* MnCuAu₄ (P4/mmm, tetragonal): r²SCAN average Bader charge of Mn 1.06 e, average Bader charge of Cu 0.41 e, average Bader charge of Au -0.37 e
* RbKBe2Cl6 (C2/c): r2SCAN+rVV10 mean Bader atomic volume of rubidium 27.8 Å³, mean Bader atomic volume of potassium 21.3 Å³, mean Bader atomic volume of beryllium 2.1 Å³, mean Bader atomic volume of chlorine 36.4 Å³
* C₁₆H₁₃NO₅ (P1̄, triclinic): r2SCAN+rVV10 n(C 2p) per atom summed over filled states 2.7, centroid of the occupied C 2p PDOS (E_VBM = 0) -5.28 eV, n(H 1s) per atom summed over filled states 0.7, centroid of the occupied H 1s PDOS (E_VBM = 0) -5.76 eV, n(O 2p) per atom summed over filled states 4.4, centroid of the occupied O 2p PDOS (E_VBM = 0) -4.24 eV
* Cu2ZnSnSe3S (Cm): r²SCAN ε″ (interband, 0.5 eV) 3.2, ε″ (interband, 0.75 eV) 3.2, ε″ (interband, 1 eV) 3.9, ε″ (interband, 1.25 eV) 6.0, ε″ (interband, 1.5 eV) 5.8, ε″ (interband, 2 eV) 3.6